crystal & case & functional & shortest Al bond length at the most stable site at the domain wall [angstrom] & Bader atomic charge of Al in the minimum-energy configuration at the domain wall [e] & d$_{min}$(Al) in the preferred domain [angstrom] & Bader charge on Al in the energetically favored domain [e] \\
\hline
Al(Hf) substitutional point defect at the 180° domain wall with (110) wall plane in FE orthorhombic Pca2_1 HfO$_{2}$ & with the tetragonal pattern reversed and the polar layers in register, charge -1, defect at (0, 0, 0) of the non-polar parent's cell, one defect per 73 Å² of wall & r2SCAN+rVV10 & 1.85 & 2.59 & 1.89 & 2.59 \\
Al in place of Hf at the 180° domain wall on (010) in polar orthorhombic (Pca21) Hf0.5Zr0.5O2 & with the tetragonal pattern kept and the polar layers in register, cations ordered in planes that alternate along c, charge -1, defect at (0, 0, 0) of the non-polar parent's cell, one defect per 53 Å² of wall & r2SCAN+rVV10 & 1.83 & 2.58 & 1.89 & 2.60 \\